First-principles data

Nb<sub>3</sub>CoPd<sub>2</sub>Ge<sub>3</sub> (niobium cobalt palladium germanide) (space group #38); SevenNet-0 (machine-learned potential); formation enthalpy: -0.47 eV atom⁻¹
SnWS<sub>4</sub> (tin tungsten sulfide) (space group #187); LAK (remark: doubtful: it includes the strain energy of another functional's geometry); formation enthalpy: -0.38 eV atom⁻¹
V<sub>4</sub>NbN<sub>5</sub> (vanadium niobium nitride) (space group #166); r²SCAN; formation enthalpy: -1.12 eV atom⁻¹
PbSi<sub>2</sub>C<sub>2</sub>Sn (space group #156); rev-vdW-DF2 (remark: doubtful: it includes the strain energy of another functional's geometry); formation enthalpy: 0.51 eV atom⁻¹
In2AlN2As (space group P3m1); LDA; formation enthalpy: -0.27 eV atom⁻¹
LiAgTa<sub>2</sub>O<sub>6</sub> (lithium silver tantalum oxide) (space group #146); MS2 (remark: doubtful: it includes the strain energy of another functional's geometry); formation enthalpy: -2.30 eV atom⁻¹
BaLaAlO4 (space group I4mm); SevenNet-0 (machine-learned potential); formation enthalpy: -3.08 eV atom⁻¹
Mn<sub>6</sub>ZnAlC<sub>2</sub> (manganese zinc aluminum carbide) (space group #123); GGA-PBEsol; formation enthalpy: -0.15 eV atom⁻¹
LaHfNO<sub>2</sub> (space group #51); MACE-MPA-0 (machine-learned potential); formation enthalpy: -2.85 eV atom⁻¹
Ga<sub>7</sub>N<sub>6</sub>As (space group #160); PET-OMAD-S (machine-learned potential); formation enthalpy: -0.43 eV atom⁻¹
InAlS<sub>3</sub> (indium aluminum sulfide) (space group #8); optB88-vdW (remark: doubtful: it includes the strain energy of another functional's geometry); formation enthalpy: -0.93 eV atom⁻¹
SiC<sub>3</sub> (space group #115); GGA-PBEsol; formation enthalpy: 0.42 eV atom⁻¹
SbMnO3 (space group I4mm); vdW-DF-cx (remark: doubtful: it includes the strain energy of another functional's geometry); formation enthalpy: -1.43 eV atom⁻¹
Hf<sub>2</sub>ZrCN<sub>2</sub> (space group #139); PET-OMat-S (machine-learned potential); formation enthalpy: -1.56 eV atom⁻¹
Co<sub>6</sub>TaGeSi (space group #174), FM; revTPSS (remark: doubtful: it includes the strain energy of another functional's geometry); formation enthalpy: -0.15 eV atom⁻¹
Mg<sub>2</sub>SbTe<sub>2</sub> (space group #194); r2SCAN+D3(BJ); formation enthalpy: -0.34 eV atom⁻¹